Simulation summary

Within HSE06, Li3ErI6 (space group C2, monoclinic) (remark: 4f levels left out) is found to have a calculated least direct gap of 4.25 eV and a calculated band gap with spin-orbit coupling of 3.83 eV.
Within HSE06, Cu2InAlSe3S (space group P1) is found to have a calculated least direct gap of 1.60 eV.